DFT results

We ran harmonic transition-state theory on rev-vdW-DF2 on the reaction Hf(N(CH3)2)3(NH)* + H* → Hf(N(CH3)2)2(NH)* + HN(CH3)2* on Hf/N-terminated HfN(100) (remark: this method missed its lab check on barriers; a much lower path may exist) and found that its log10 of the forward rate constant in s⁻¹ (200 °C, per site at unit coverages) is -9.9, its log10 of the forward rate constant in s⁻¹ (300 °C, per site at unit coverages) is -5.9, its log10 of the forward rate constant in s⁻¹ (400 °C, per site at unit coverages) is -3.1 and its log10 of the backward rate constant in s⁻¹ (300 °C, per site at unit coverages) is 4.3.
We ran harmonic transition-state theory on RPBE//rev-vdW-DF2 on the reaction cyclo[C(CH3)(O)CHCHCHCH]* → (MeCp)* + O* on Rh(100) and found that its log10 of the forward rate constant in s⁻¹ (200 °C) is 6.2, its log10 of the forward rate constant in s⁻¹ (300 °C) is 7.5, its log10 of the forward rate constant in s⁻¹ (400 °C) is 8.4 and its log10 of the backward rate constant in s⁻¹ (300 °C, per site at unit coverages) is 0.2.